Computed values

With optB88-vdW, we obtain for HfTiMo2N2 (Pm) a mean density of states in a window of roughly ±0.4 eV centred on EF of 0.474 states/eV per atom. With DFT-HSE06, we obtain for the (110) surface of NiAl4 (I4/mmm) (5.9 Å film) a calculated VBM–CBM gap of 0.0 eV. With DFT (LDA), we obtain for CdSnSCl₂ (Cmcm, #63) a directionally averaged hole effective mass (harmonic mean) of 1.562 m₀. With vdW-DF-C09, we obtain for a (001) slab of ZnVO₃ (P1̄, #2) (5.0 Å thick film) a maximum site-projected spin moment of 0.940 μB. Calculations on a neutral Cu vacancy in MgCuIn₄ (I4/mcm, #140) (supercell of 24 atoms) with rev-vdW-DF2 yield a mean density of states in a window of roughly ±0.4 eV centred on EF of 0.359 states/eV per atom. With DFT-PBEsol, we obtain for a (101̄0) slab of LaScCu₄ (P6/mmm, #191) (14.6 Å thick film) a mean density of states in a window of roughly ±0.2 eV centred on EF of 0.682 states/eV per atom. Calculations on a (112̄0) slab of Mo₂CoNiSi₂ (R3m, #160) (3.9 Å thick film) with DFT-PBEsol yield a calculated VBM–CBM gap of 0.0 eV. Calculations on Y₂SiS (I4₁/amd, #141) with PET-OMAD-S (machine-learned potential) yield a C44 of 32.43 GPa, a ν (Hill average) of 0.233, a polycrystalline longitudinal sound velocity of 5.682 km/s, a S-wave velocity of the polycrystalline material of 3.353 km/s and an elastic Debye temperature θD of 393.0 K. With DFT-r2SCAN, we obtain for CaNbO₄ (P1̄, #2) a cell volume per atom of 14 A^3/atom. Calculations on ScNi₄Au (F4̄3m, #216) with HISS yield a mean density of states in a window of roughly ±0.4 eV centred on EF of 0.458 states/eV per atom. With rev-vdW-DF2, we obtain for a (100)-oriented film of Ba₂Cu₂O₃ (ca. 13 Å thick, in the ordered crystal's own setting, outermost Ba sites occupied by Ca) an IP of 4.3 eV. Calculations on a Lu atom occupying an Y lattice site in Y₃Rh₂NiIn₃ (P31m, #157) (on 1 of 9 sublattice sites) with DFT-r2SCAN yield a unit cell dimension a of 7.503 Å, a c lattice constant of 3.792 Å, an average distance from the dopant site to its 11 nearest neighbors of 3.103 Å and a per-atom volume change ΔV/V0 of -0.511 %. Calculations on Cs2SrSe2O8 (R-3m) with MACE-MPA-0 (machine-learned potential) yield a ΔHf of -1.7 eV per atom. Calculations on PtPdS₄ (C2/m, #12) with HSE06+D3(BJ) yield a calculated VBM–CBM gap of 0.0 eV. Calculations on Sc4Ge2Sb (I-42d) with DFT-r2SCAN yield a unit cell dimension a of 8.457 Å and a c lattice constant of 8.306 Å. Calculations on TiRh₅Ga₄ (P4/mmm, #123) with HSE12s yield a calculated VBM–CBM gap of 0.0 eV.